Compound, Symmetry, Case, Functional, Remark, Result
tetragonal TiTa5Pt2, #115, "neutral Ta on the Ti site, 32 atoms per supercell", HSE03, -, density of electronic states g(E) within roughly 0.4 eV on either side of the Fermi level 0.715 states/eV per atom
Ti13Mo13Si2C24, P1, middle pair, DFT (PBEsol), -, density of electronic states g(E) within roughly 0.4 eV on either side of the Fermi level 0.149 states/eV per atom; energy change ΔE on forming the pair from isolated defects -0.490 eV
trigonal Hf3ZrC2Te2, #156, "neutral Zr-site vacancy, 32 atoms per supercell", DFT (r2SCAN), -, density of electronic states g(E) within roughly 0.4 eV on either side of the Fermi level 0.263 states/eV per atom
tetragonal La5Zn3, #123, "Zn-site Al (site 1 of 2), on 1 of 12 sublattice sites", hybrid DFT (HSE06), -, density of electronic states g(E) within roughly 0.4 eV on either side of the Fermi level 0.796 states/eV per atom
tetragonal spinel ZnV2O4, -, "vanadium-site Mg, on 1 of 8 sublattice sites", hybrid DFT (HSE06), "doubtful: the run may have ended in a false, metastable or unconverged electronic or spin state", density of electronic states g(E) within roughly 0.4 eV on either side of the Fermi level 0.124 states/eV per atom; spin polarization ratio near the Fermi energy 51.81 %
tetragonal La2Pd4Al3Si, #115, -, GAM, -, density of electronic states g(E) within roughly 0.4 eV on either side of the Fermi level 0.682 states/eV per atom
tetragonal Pt2CuZn, #139, "neutral Zn on the Pt site, 32 atoms per supercell", DFT (r2SCAN), -, density of electronic states g(E) within roughly 0.4 eV on either side of the Fermi level 0.338 states/eV per atom
trigonal Ta4WC2N3, #156, "neutral N-site vacancy (site 3 of 3), 40 atoms per supercell", DFT (PBEsol), -, density of electronic states g(E) within roughly 0.4 eV on either side of the Fermi level 0.374 states/eV per atom